Simulation summary

nickel disilicide (space group Fm-3m, no. 225), Bi diffusion by exchange with a vacancy, on Si's site, paired with a vacancy of Si; r2SCAN; Bader charge of Bi in the lowest-energy configuration 0.42 e; magnetic moment of Bi in the lowest-energy state 0 μ_B; relaxation volume in the lowest-energy state 7.3 Å^3; shortest Bi–Ni interatomic distance in the most stable configuration 2.46 Å; shortest Bi–Si interatomic distance in the most stable configuration 2.85 Å
amorphous HfO2 with 6.7 OH groups/nm², surface Hf atom (bonded to 6 O, and to Cl of the adsorbate; 3.1 Å below the adsorbate-free surface's top heavy atom) beside intact adsorbed SnCl4, coverage 0.84 per nm²; HSE06 ΔSCF on r²SCAN+rVV10 geometries (remark: its lab check passed, but had no case like this; one small patch, and a learned potential made the glass; less sure for a transition metal in a compound); hafnium 4f7/2 core-electron binding energy shift (ΔCEBE) from the same level in the substrate 0.60 eV
m-zirconia, Zr-site La, charge +2, spin 3/2, about C1 symmetry, nucleus: O with 3 Zr at 2.09 to 2.27 Å and 1 O at 2.31 Å, 8.04 Å from the atom with the most spin; HSE06 (remark: a lower, rearranged state exists); spin-up minus spin-down p occupation in the atom's PAW sphere 0.361 electrons
RuOF4* → RuOF3* + F* on Ru(0001) already carrying 11.8 × 10¹⁴ Si adatoms/cm², 1.02 nm² cell; harmonic transition-state theory on r²SCAN+rVV10//rev-vdW-DF2 (remark: the same calculation in rev-vdW-DF2 missed its lab check on clean surfaces' barriers; the surface itself rearranges; an adsorbed state may be short-lived; it may split as it lands; the layer has a lower arrangement that the search missed; may be too fast, as any rise to the separated fragments isn't counted; further bonds break past the saddle); 200 °C forward rate constant, log10(k/s⁻¹) 12.2; 300 °C forward rate constant, log10(k/s⁻¹) 12.4; 400 °C forward rate constant, log10(k/s⁻¹) 12.5
α-alumina, complex formed by O-site F and O-site N, charge -1, spin 1/2, about C1 symmetry, nucleus: O with 4 Al at 1.83 to 1.95 Å, 1.88 Å from the atom with the most spin; r²SCAN on HSE06 geometries (remark: this charge is never the stable one); oxygen-17 quadrupole coupling constant (QCC) 2.43 MHz; local spin population from Voronoi analysis 0.052 electrons
zinc oxide, O-site As, net spin 0 μB at charge +3 and 1 μB at charge +2; DD-r²SCAN (remark: it has rearranged away from the named sites; the same atoms are lower as another defect; a lower electronic state was found; one charge is never the lowest (negative U); one vibration describes it poorly; such values missed their lab check); dimensionless Huang–Rhys coupling constant S for the defect relaxing in charge state +3 from its charge +2 geometry 61; effective phonon energy ħΩ in charge state +3, along the +3/+2 configuration coordinate 30 meV; effective phonon energy ħΩ in charge state +2, along the +3/+2 configuration coordinate 22 meV
hydroxylated β-Ga2O3(010) (5.8 terminal OH/nm², 5.8 bridging OH/nm²), C atom (in C2H3O2; bonded to 2 O and C) of the adsorbed product of the step OH* + AcOH → OAc* + H2O, coverage 0.73 per nm²; HSE06 ΔSCF on r²SCAN+rVV10 geometries (remark: not checked against measurements; the product may have lower forms; less sure, as electrons probably drifted into a level that the hole pulls down); C 1s core-level shift (CLS) from the line of C with bonds to 2 O and to C in gas-phase AcOH -1.35 eV
a-In-Ga-Zn-O (In:Ga:Zn = 2:1:3) containing an O_i defect, at a site where it rests at charge 0 as a peroxide ion, with O bonded to Ga at 1.91 Å, In at 2.38 Å, and O bonded to Zn at 2.01 Å, Zn at 2.02 Å, Zn at 2.15 Å, Fermi level at the conduction band minimum, against ½O2; HSE06 (relaxed in HSE06) (remark: a learned potential made the glass; not checked against measurements, and a related check on crystals missed; one site in one model; includes a lasting rearrangement of the glass); defect formation energy, q = -2 -0.73 eV
Ta in fcc Rh (at the Σ3 (112)[1-10] STGB), substituting for Rh, 1.41 solute atoms per nm²; r2SCAN (remark: the solute's site lies off the boundary plane); d_min(Ta-Rh) 2.66 Å; q_Bader(Ta solute) 1.62 e; additional expansion perpendicular to the boundary plane vs. the clean boundary 0.02 Å
dimolybdenum carbide (space group Pbcn, no. 60), Ir diffusion by exchange with a vacancy, on Mo's site, paired with a vacancy of Mo, axes a < c < b; r2SCAN (remark: not checked against measurements; activation energies built on it missed their lab check); diffusion barrier along [001] 2.68 eV; upper-bound migration barrier for diffusion in the (010) plane 2.84 eV; Em (3D), upper bound 2.89 eV; highest transition-state energy among the impurity hops, referenced to the ground-state impurity–vacancy complex 2.36 eV
cubic yttrium oxide (space group Ia-3, no. 206), complex formed by Y-site Ca and Y-site Ge, charge +2, spin 1, on the Y site with 6 O at a mean 2.28 Å and the Y site with 6 O at a mean 2.28 Å, about C1 symmetry, nucleus: Ge with 4 O at 1.78 to 1.80 Å, part of the defect, 2.91 Å from the atom with the most spin; HSE06; nuclear quadrupole coupling constant CQ of ⁷³Ge 12.8 MHz; asymmetry of the EFG tensor 0.48; local spin population from Voronoi analysis -0.007 electrons; s-orbital spin population in the atom's PAW sphere -0.001 electrons; spin-up minus spin-down p occupation in the atom's PAW sphere -0.004 electrons; d-orbital spin population in the atom's PAW sphere -0.002 electrons
silicon carbide (space group F-43m, no. 216), primary C recoil, bonded to 4 Si, 184-atom cell at 0 K, kicked along [-0.2 -1 -0.57], 29° from pointing at a bonded neighbour, on a line that passes 0.9 Å from the Si atom 1.6 Å ahead; r²SCAN molecular dynamics; maximum PKA displacement at a recoil energy of 35.7 eV 2.62 Å; maximum PKA displacement at a recoil energy of 42.8 eV 2.53 Å; maximum PKA displacement at a recoil energy of 51.4 eV 2.61 Å; maximum PKA displacement at a recoil energy of 61.6 eV 2.72 Å; maximum PKA displacement at a recoil energy of 74 eV 2.87 Å; maximum PKA displacement at a recoil energy of 81 eV 5.17 Å
antimony telluride, primary Te recoil, tetradymite structure, bonded to 3 Sb, 140-atom cell at 0 K, at r2SCAN+rVV10's lattice, kicked along [-1 0.34 0.66 -0.45], 100° from pointing at a bonded neighbour, on a line that passes 1.7 Å from the Te atom 3.5 Å ahead, one trajectory after a recoil of 17.2 eV; PBEsol on r²SCAN geometries (remark: not checked against measurements); highest potential energy of any trajectory frame, referenced to the ideal crystal 11.08 eV
bare (100)-oriented TiN surface, one impact of a neutral 50 eV Ar atom, incident along the normal, aimed at a point 0.1 Å from the highest atom, which is N, on a line that passes 0.10 Å from N at the top and 0.10 Å from Ti 2.2 Å below the top, slab at 0 K, at the moment of the greatest force on the projectile; r2SCAN (remark: not checked against measurements; one trajectory, not a mean); P.E. w.r.t. the resting slab and a non-interacting projectile 20.25 eV
near-interface N_O plus H in an a-Al2O3/a-In3GaZn2O8 stack, 2.4 Å into the amorphous In3GaZn2O8 from interface 1; HISS (remark: one site in one model; includes a wider rearrangement of the stack; the passivant doesn't stay bonded at the defect; not checked against measurements); energy required to remove the H atom to a free neutral atom at fixed defect charge +1 4.06 eV
divanadium nitride (space group P-31m, no. 162), Sb interstitial; r2SCAN (remark: not checked against measurements); E_sol(Sb) vs. bulk Sb 7.16 eV
amorphous In-Ga-Zn oxide (In:Ga:Zn = 5:1:3), nearest metal to an H on metal at an O vacancy holding two H (charge +2); r²SCAN ΔSCF (remark: not checked against measurements; a learned potential made the glass; without the cell's charged background, about 0.2 eV higher per unit of positive charge; some sites include a lasting rearrangement of the glass); In 3d binding energy minus its mean value in the defect-free film (averaged over 5 In sites) 0.28 eV; lowest shift in In 3d core-electron binding energy (ΔCEBE) among 5 indium sites, measured from the indium mean in the defect-free film 0.01 eV; XPS binding-energy shift of In 3d from the indium average in the defect-free film (highest value among 5 sites where the probed atom is In) 0.72 eV
W(110) with an ordered (2×1) O adlayer in triply coordinated sites at θ = 1/2, reaction H2 → H* + H* (dissociative adsorption), 1.13 nm² cell; r²SCAN+rVV10; zero-point energy correction to the activation energy from the adsorbed state 0.03 eV; ΔZPE of the transition state relative to the separated reactants 0.06 eV; change in zero-point energy on adsorption, before reaction 0.03 eV; zero-point vibrational contribution to the energy of reaction, with the separated reactants as the zero of energy and the product as the final state 0.07 eV
a-InGaZnO (In:Ga:Zn = 5:1:6), O atom (bonded to 2 In and 2 Zn; 3.34 Å from the defect) at an O vacancy (charge +2; the missing O was bonded to 1 In, 1 Ga and 2 Zn; nearest metals Zn at 1.9 Å, Zn at 2.2 Å, Ga at 2.4 Å, In at 2.6 Å and Zn at 3.1 Å); HSE06 on r²SCAN geometries (remark: such values missed their lab check; a learned potential made the glass; the sign means little, as η is near 1); nuclear quadrupole coupling constant C_Q of ¹⁷O -3.50 MHz
gas-phase reaction In(CH3O)F2 + CH3OH → In(CH3O)2F + HF; collision-limit rate theory on ωB97M-V//ωB97X-D3(BJ) (remark: this method missed its lab check on rates; no saddle was found, and the real rate may be far lower); log10 of the upper-bound bimolecular rate constant in cm³/(molecule·s) at 100 °C (high-pressure limit) -14.6; log10 of the upper-bound bimolecular rate constant in cm³/(molecule·s) at 200 °C (high-pressure limit) -13.7; log10 of the upper-bound bimolecular rate constant in cm³/(molecule·s) at 300 °C (high-pressure limit) -13.2; log10 of the upper-bound bimolecular rate constant in cm³/(molecule·s) at 400 °C (high-pressure limit) -12.8
bulk AlF3 (space group R-3c), etch reaction AlF3(s) + 2 H2O(g) → AlF(OH)2(g) + 2 HF(g); r²SCAN+rVV10; overall energy of reaction per atom etched 4.37 eV
bare Cu(100) substrate, ordered monolayer of the carboxylic acid C8H8O2 (R-COOH → RCOO* + ½ H2, R = benzyl), 5.26 molecules per nm², 2 per cell; rev-vdW-DF2 (remark: this kind of calculation missed its lab check; such changes were mostly too negative); work function shift relative to the uncoated surface -0.61 eV
zinc-blende GaAs (space group F-43m), Cu on Ga's site next to interstitial H, charge -1, C3v symmetry, local vibrational mode: the highest of 2, mainly a stretch of As-H; RPBE at r²SCAN's lattice (remark: rough, as the stretch pulls hard on its neighbours); harmonic vibrational frequency (64-site supercell, single k-point) 1987 cm-1
aluminum arsenide, complex formed by As-site Te and the As vacancy, charge 0, atom: As with 4 Al at 2.44 to 2.46 Å, 4.1 Å from the defect; HSE06 ΔSCF on r²SCAN geometries (remark: such values missed their lab check; one k-point can split like atoms by about 0.3 eV); ΔEB(As 3d) relative to the perfect crystal -0.20 eV
ZrSiO4 (space group I41/amd), interstitial H, charge 0, spin 1/2, about C1 symmetry, nucleus: O with 1 Si at 1.61 Å and 2 Zr at 2.16 to 2.19 Å, 2.16 Å from the atom with the most spin; HSE06 (remark: this charge is never the stable one); ¹⁷O isotropic hyperfine coupling constant 5.62 MHz; ¹⁷O anisotropic HFCC A_aniso (A∥ = A_iso + 2A_aniso) -2.28 MHz; local spin population from Voronoi analysis 0.043 electrons; s-orbital spin population in the atom's PAW sphere -0.001 electrons; spin-up minus spin-down p occupation in the atom's PAW sphere 0.003 electrons
the reaction 2 Mo((CH3)3CN)2(N(CH3)2)2(g) + 12 (CH3)3CNH2(g) → Mo2N(s) + 24 CH3CH2CH3(g) + 19/2 N2(g); r²SCAN+rVV10//rev-vdW-DF2 (remark: this method missed its lab check, putting depositions too far uphill); E_elec(products) − E_elec(reactants) -4.17 eV; reaction Gibbs energy at 200 °C with all gaseous species at partial pressures of 1 bar -20.10 eV; reaction Gibbs energy at 300 °C with all gaseous species at partial pressures of 1 bar -23.08 eV; reaction Gibbs energy at 400 °C with all gaseous species at partial pressures of 1 bar -26.01 eV
cuprite (cuprous oxide), complex formed by Cu-site Na and a H interstitial, charge +1; r2SCAN; ⟨q_Bader⟩ over 3 Cu atoms at 4.9 Å from the defect centre 0.55 e; atoms-in-molecules (AIM) charge of one copper atom 5.0 Å from the defect's center 0.55 e; atoms-in-molecules (AIM) charge of one copper atom 6.1 Å from the defect's center 0.56 e
one V atom on free-standing monolayer 1H-MoTe2 with one Mo vacancy; r²SCAN+rVV10 (remark: not checked against measurements; leaving the opening costs more); activation energy for penetration of the sheet from its lowest-energy site 6.06 eV
slab model of the orthorhombic Pca21 Hf0.5Zr0.5O2 (101) surface (free-standing, 8 cation layers), polar axis c, Hf and Zr in alternate planes, at -3% biaxial strain, bare; one-shot HSE06 on r²SCAN+rVV10 orbitals and geometries (remark: this method missed its lab check; it may have no barrier to the lower form; only metastable; the k-mesh can miss a band edge); bulk-referenced IP on the positive side of the polarization 6.30 eV; ionisation potential from the bulk valence band maximum at the negatively polarised face 8.79 eV
H-covered Si(001)-2×1, reaction GaCH3(g) + H* → GaH(CH3)* (insertion in a surface bond) at a surface Ge atom next to Ge, 2.36 nm² cell; transition-state theory on r²SCAN+rVV10 (remark: not checked against measurements); log10 of the pseudo-first-order rate constant (s⁻¹) for reaction of a free site with the gas at 1 Torr and 400 °C 2.2; log10 of the pseudo-first-order rate constant (s⁻¹) for reaction of a free site with the gas at 1 Torr and 600 °C 2.3; log10 of the pseudo-first-order rate constant (s⁻¹) for reaction of a free site with the gas at 1 Torr and 800 °C 2.5; log10 of the pseudo-first-order rate constant (s⁻¹) for reaction of a free site with the gas at 1 Torr and 1000 °C 2.6; log10(kf/s⁻¹) at 400 °C starting from the adsorbed pre-reaction complex 7.3; log10(kf/s⁻¹) at 600 °C starting from the adsorbed pre-reaction complex 8.4
Ti substituted for one Ta atom 0.9 Å beneath the N-terminated (10-11) surface of ε-TaN; BEEF-vdW on rescaled rev-vdW-DF2 geometries (remark: the same calculation in rev-vdW-DF2 missed its lab check on pure metals); substitutional energy of Ti at the Ta site (μ_Ti and μ_Ta from the pure solids) -0.80 eV; segregation energy ΔE_seg referenced to a like site 3.3 Å beneath the surface (negative values favour this site) -0.09 eV
a-GaZnO (Ga:Zn = 1:2), Zn atom (bonded to 4 O at 1.91 to 2.08 Å), defect-free, quenched sample 6; r2SCAN (remark: such values missed their lab check; a learned potential made the glass); ⁶⁷Zn NQCC (C_Q) 22.5 MHz; asymmetry ηQ of the quadrupole coupling tensor 0.82